Compound	Symmetry	Case	Method	Remark	Result
CuHf4Sc	P4/mmm	-	MS0	-	average volume per atom 20.5 Å³/atom
Zn4Au2GeSi	P-6m2	-	MACE-MPA-0 (machine-learned potential)	without LO-TO splitting	highest Γ-point phonon frequency 197 cm⁻¹
Sr6AsN	C2/m	[100] axis strained by -3%, remaining dimensions unchanged	DFT-PBEsol	-	lowest q = 0 optical phonon frequency ν_opt (minus sign if imaginary) 51.30 cm⁻¹
Ca2Pb2IBr7	Cm	-	rVV10	-	lowest q = 0 optical phonon frequency ν_opt (minus sign if imaginary) 22.28 cm⁻¹
RbCsGeBr2Cl2	I4mm	-	hybrid DFT (HSE06)	doubtful: the cell and its end members may not have kept one structure	mixing energy relative to CsRbGeBr4 and CsRbGeCl4 in the I4mm structure 17.74 meV atom⁻¹
Sr2CN2F2	P-3m1	+0.5% uniaxial strain along [1-100]	optPBE-vdW	-	average volume per atom 17.3 Å³/atom
SnAuSb2	Cmmm	at p = 0.5 GPa	hybrid DFT (HSE06)	-	average volume per atom 25.4 Å³/atom
Dy2CN2O2	P-3m1	constrained to the La2CN2O2 lattice	DFT (r2SCAN)	-	net spin moment 1.43 μB/atom